Formula	System	Theory	Remark	Result
bare W(110)	reaction Mo(cht)(CO)3 → C10H7MoO3* + H* (by C-H scission; Mo(cht)(CO)3 = tricarbonyl(cycloheptatriene)molybdenum) at a full inhibitor layer of butanethiol (bound by BuSH → C4H9S* + ½ H2; 6.1 per nm²), 1.48 nm² cell, gas at 10 Pa	transition-state theory on optB88-vdW//r2SCAN+rVV10	not checked against measurements; from a constrained structure, not a true saddle; the inhibitors move aside, over an unknown barrier; with estimated vibrations	base-10 logarithm of the reactive sticking coefficient, 250 °C -76.4
α-cristobalite SiO2(101) with 4.9 single silanols per nm²	reaction O-H* + Hf(NEtMe)4 → O-Hf(NEtMe)3* + HNEtMe (Hf(NEtMe)4 = tetrakis(ethylmethylamido)hafnium), 1.63 nm² cell, gas at 10 Pa	transition-state theory on ωB97M-V//r2SCAN+rVV10	r2SCAN+rVV10 missed its lab check on sticking probabilities; an upper limit; no saddle was found	base-10 logarithm of the reactive sticking coefficient, 250 °C 0.0
bare TiN(100)	reaction Ir(acac)3 → IrC5H7O2* + C5H7O2* + C5H7O2* (in which further bonds part too; Ir(acac)3 = tris(acetylacetonato)iridium), 1.78 nm² cell, gas at 10 Pa	transition-state theory on rev-vdW-DF2//r2SCAN+rVV10	this method missed its lab check on sticking probabilities; a structure isn't fully relaxed	base-10 logarithm of the reactive sticking coefficient, 250 °C 0.0
clean platinum (111) surface	reaction [C4H9S]* + MoCl5 → Cl* + [C4H9S]MoCl4 at a full inhibitor layer of butanethiol (bound by BuSH → C4H9S* + ½ H2; 5.4 per nm²), 1.67 nm² cell, gas at 10 Pa	transition-state theory on optB88-vdW//r2SCAN+rVV10	not checked against measurements; a lower path may exist; each molecule is taken to wait as the bound ion; from a constrained structure, not a true saddle; the top may be a constrained point on the way into the layer; with estimated vibrations	base-10 logarithm of the reactive sticking coefficient, 400 °C -13.9
bare Mo(110)	reaction MoF6 → MoF4* + F* + F* at a full inhibitor layer of bis(dimethylamino)dimethylsilane (bound by SiMe2(NMe2)2 → SiC6H17N2* + ½ H2; 2.0 per nm²), less one molecule per cell,, 1.54 nm² cell, gas at 10 Pa	transition-state theory on rev-vdW-DF2//r2SCAN+rVV10	not checked against measurements; an upper limit; with estimated vibrations	base-10 logarithm of the reactive sticking coefficient, 400 °C 0.0
bare Cu(111)	reaction [C6H6N]* + Ru(EtCp)(NC4H4) → EtCp* + [C6H6N]Ru(NC4H4) (Ru(EtCp)(NC4H4) = (ethylcyclopentadienyl)(pyrrolyl)ruthenium) at a full inhibitor layer of aniline (bound by aniline → C6H6N* + ½ H2; 5.4 per nm²), 1.48 nm² cell, gas at 10 Pa	transition-state theory on optB88-vdW//r2SCAN+rVV10	not checked against measurements; a higher saddle may lie on the way; a surface atom is drawn up, over an unknown barrier; no saddle was found; the products lie above the transition state; with estimated vibrations	base-10 logarithm of the reactive sticking coefficient, 250 °C -38.7
clean rhodium (111) surface	reaction [C4H9S]* + MoCl5 → Cl* + [C4H9S]MoCl4 at a full inhibitor layer of butanethiol (bound by BuSH → C4H9S* + ½ H2; 7.0 per nm²), 0.99 nm² cell, gas at 10 Pa	transition-state theory on rev-vdW-DF2//r2SCAN+rVV10	not checked against measurements; a surface atom is drawn up, over an unknown barrier; an inhibitor lifts off the surface, over an unknown barrier; from a constrained structure, not a true saddle; its electronic state is in doubt; r2SCAN+rVV10's magnetism here may be an artefact; with estimated vibrations	base-10 logarithm of the reactive sticking coefficient, 400 °C -29.0
amorphous HfO2 with 6.7 OH/nm²	reaction [C6H5O3P]H* + Hf(NMe2)4 → [C6H5O3P]Hf(NMe2)3* + HNMe2 (Hf(NMe2)4 = tetrakis(dimethylamido)hafnium) at a full inhibitor layer of phenylphosphonic acid (bound by PhPO3H2 + OH* → PC6H5O3* + H* + H2O; 3.3 per nm²), less one molecule per cell,, 1.19 nm² cell, gas at 10 Pa	transition-state theory on optB88-vdW//r2SCAN+rVV10	not checked against measurements; an upper limit; one patch of a glass that a learned potential made; the reference layer relaxed to a lower form; with estimated vibrations	base-10 logarithm of the reactive sticking coefficient, 250 °C 0.0
bare C54-phase TiSi2(001)	reaction Ru(EtCp)(dmpd) → C14H19Ru* + H* (by C-H scission; Ru(EtCp)(dmpd) = (2,4-dimethylpentadienyl)(ethylcyclopentadienyl)ruthenium), 1.57 nm² cell, gas at 10 Pa	transition-state theory on r2SCAN+rVV10	this method missed its lab check on sticking probabilities; a higher saddle may lie on the way; the slab has a lower form; with estimated vibrations	base-10 logarithm of the reactive sticking coefficient, 250 °C 0.0
amorphous WO3 with an OH density of 4.1 nm⁻², as a model of native W oxide	reaction Ru(PhEt)(Et-chd) → Ru(PhEt)* + Et-chd (Ru(PhEt)(Et-chd) = (1-ethyl-1,4-cyclohexadiene)(ethylbenzene)ruthenium), 1.46 nm² cell, gas at 10 Pa	transition-state theory on r2SCAN+rVV10	this method missed its lab check on sticking probabilities; a lower path may exist; an upper limit; from a constrained structure, not a true saddle; one patch of a glass that a learned potential made; with estimated vibrations	base-10 logarithm of the reactive sticking coefficient, 250 °C -5.0
hydroxylated m-ZrO2(-111) with 4.5 bridging OH/nm²	reaction O-H* + Zr(NMe2)4 → O-Zr(NMe2)3* + HNMe2 (Zr(NMe2)4 = tetrakis(dimethylamido)zirconium) at a full inhibitor layer of butanethiol (bound by BuSH + OH* → C4H9S* + H2O; 3.0 per nm²), 1.33 nm² cell, gas at 10 Pa	transition-state theory on HSE06-D3(BJ)//r2SCAN+rVV10	not checked against measurements; an unconfirmed saddle; other bonds change too; the true top may be higher; with estimated vibrations	base-10 logarithm of the reactive sticking coefficient, 250 °C -3.2
Si0.5Ge0.5(100) with Si–Ge dimers each carrying OH on the Si and H on the Ge, the OH alternating sides along the row	reaction MoF6 → MoF6* (in which the surface's Si-Ge bond parts), 1.22 nm² cell, gas at 10 Pa	transition-state theory on rev-vdW-DF2//r2SCAN+rVV10	this method missed its lab check on sticking probabilities; a spin crossing wasn't calculated; its electronic state is in doubt; one random arrangement of the alloy; the path was followed in a higher electronic state; with estimated vibrations	base-10 logarithm of the reactive sticking coefficient, 250 °C -3.0
bare (110) face of RuO2	reaction Hf(NMe2)4 → Hf(NMe2)3* + NMe2* (Hf(NMe2)4 = tetrakis(dimethylamido)hafnium), 1.18 nm² cell, gas at 10 Pa	transition-state theory on r2SCAN+rVV10	this method missed its lab check on sticking probabilities; an upper limit; no saddle was found; r2SCAN+rVV10's magnetism here may be an artefact	base-10 logarithm of the reactive sticking coefficient, 250 °C 0.0
amorphous Al2O3 with 7.2 OH/nm²	reaction O-H* + SiH2Cl2 → O-SiH2Cl* + HCl, 1.11 nm² cell, gas at 10 Pa	transition-state theory on r2SCAN+rVV10	this method missed its lab check on sticking probabilities; a lower path may exist; an adduct forms first, over the path's highest saddle; one patch of a glass that a learned potential made; other bonds change too; the saddle covers only part of the step; the slab has a lower form	base-10 logarithm of the reactive sticking coefficient, 250 °C -1.6